conversion of the ring species cyclo[C(CH2CH)CH(O)CHCHCHCH]* to cyclo[C(CHCH)CH(O)CHCHCHCH]* with release of H* onto Ru(10-11) was studied in rev-vdW-DF2 (remark: not checked against measurements), where its reaction energy at infinite separation of the adsorbed species equals -0.60 eV.

Within RPBE//r²SCAN+rVV10, the reaction SiMe3(OMe) → SiMe3* + OMe* (SiMe3(OMe) = methoxytrimethylsilane) on pristine Mo(110) (1.12 nm² cell) (remark: not checked against measurements) is found to have a reaction energy with the products still adsorbed and the surface annealed, referenced to the separated reactants of -0.30 eV.

Within HSE06-D3(BJ)//r²SCAN+rVV10, the reaction O-Co(C5H5)* + H2O → O-Co(OH)* + CpH (co-reactant's ligand exchange; following O-H* + CoCp2 → O-Co(C5H5)* + CpH; the grafted Co is bonded to one O and one OH of the surface) on α-cristobalite SiO2(101) with 4.9 single Si-OH groups per nm² (1.63 nm² cell) (remark: not checked against measurements; the reference surface isn't in its lowest form; the reference surface relaxed to a lower form) is found to have an overall reaction energy, from separated reactants to separated products of 0.89 eV, an E_rxn at the most stable site found (separated products vs. separated reactants) of 0.54 eV, a reaction energy to the adsorbed product state, referenced to the separated reactants, before desorption of 0.06 eV and a desorption energy E_des (gaseous product) of 0.82 eV.